## cubic Ta3Fe (Fm-3m, No. 225)
EAM (force field) results
V/N: 15.8 Å3/atom

## rhombohedral Bi (R-3m), (11-20) surface, 9.2 Å film
PBEsol+D3(BJ) results
remark: doubtful
N(E) within ~0.2 eV of EF: 0.257 states/eV per atom

## trigonal HfTi4VN6 (P3m1, No. 156)
PET-MAD-S 1.6 (machine-learned potential) results
compression modulus: 254 GPa

## hexagonal Mg17La2 (P63/mmc, No. 194), In_Mg (12-fold site), 1 in 34
DFT (PBE) results
substitution energy: -0.53 eV